Computed values

r2SCAN+rVV10 predicts that trigonal RbCs2H3 (#164) has a hole eff. mass (ab plane) of 0.94 mₑ and an effective mass of holes in the c direction of 0.74 mₑ.
r²SCAN gives orthorhombic ZnAuNbTa (#35) a real part of the dielectric constant at a wavelength of 633 nm of -5.7 and an ε″(633 nm) of 23.
r²SCAN gives tetragonal Ga2Pt9Nb (#123) an unscreened plasma energy of the conduction electrons of 2.80 eV, an absorptance averaged over the solar spectrum in the opaque limit of 40 %, a luminous transmittance of a 10 nm thick film of 10 %, an energy width ΔE of the hyperbolic window of 0.00 eV and a ⟨ε2^inter⟩ (800–2500 nm) of 33.
r²SCAN gives alpha-ditantalum carbide (#164) a real part of the dielectric constant at a wavelength of 633 nm of 4.8 and an ε″(633 nm) of 20.
r2SCAN+rVV10 predicts that Na3LaS3 (R-3) has a VB1–VB2 splitting of 0.09 eV.
r2SCAN+U predicts that PaU4O10 (I4/m) has a maximum ρλ over the transport axes of 192 ×10⁻¹⁶ Ω m² and a transport spin polarization of 100 %.
r²SCAN predicts that cubic IrNiTiSc (#216) has a 400–700 nm absorption cross section per volume of a sphere in water in the small-particle limit of 14 μm²/μm³ and a 700–1350 nm absorption cross section per volume of a sphere in water in the small-particle limit of 6.0 μm²/μm³.
r²SCAN gives orthorhombic AlZn2AgLa (#44) a Fermi-level DOS projected onto La 5d orbitals (per eV per La atom) of 1.25, a Fermi-level DOS projected onto La 4f orbitals (per eV per La atom) of 0.091, a Fermi-level DOS projected onto Ag 4d orbitals (per eV per Ag atom) of 0.055, a Fermi-level DOS projected onto Zn 3d orbitals (per eV per Zn atom) of 0.011 and a Fermi-level DOS projected onto Al 3p orbitals (per eV per Al atom) of 0.51.
r²SCAN predicts that tetragonal Ir6CoFe (#123) has a total DOS at the Fermi energy calculated with SOC of 0.82 per eV per atom and a cohesive energy Ec including the spin-orbit interaction of 5.98 eV/atom.
r²SCAN predicts that Li4BaB2N4 (P-1) has a volume per atom of 11.5 Å3/atom.
r2SCAN+rVV10 predicts that hexagonal AgCuSr2Sb2 (#187) has a me* in the ab plane of 0.21 mₑ and an electron effective mass along the c axis of 1.4 mₑ.
r²SCAN gives orthorhombic AlY4S3 (#65) an elastic stiffness constant C11 of 148 GPa, an elastic stiffness constant C12 of 22.7 GPa, an elastic stiffness constant C13 of 79.0 GPa, an elastic stiffness constant C22 of 175 GPa, an elastic stiffness constant C23 of 23.3 GPa and an elastic stiffness constant C33 of 138 GPa.